When a V_O–2F complex near the a-Al$_{2}$O$_{3}$/β-Ga$_{2}$O$_{3}$($\bar{2}$01) interface (1.1 Å from interface 1 on the β-Ga$_{2}$O$_{3}$ side) is calculated with HSE06 (remark: one site in one model; includes a wider rearrangement of the stack; involves a charge at which the stack's own anions bond to each other; this method missed its lab check), the transition level above valence band of β-Ga2O3 (+2/0) is 2.15 eV.

We ran HISS on an oxygen vacancy near the a-SiO$_{2}$/β-Ga$_{2}$O$_{3}$($\bar{2}$01) interface (d = 4.2 Å from interface 2 into a-SiO$_{2}$, local coordination 2 × Si) (remark: one site in one model; the same calculation in HSE06 missed its lab check) and found that its transition level above valence band of β-Ga2O3 (+2/+1) is 3.73 eV and its transition level above valence band of β-Ga2O3 (+1/0) is 4.27 eV.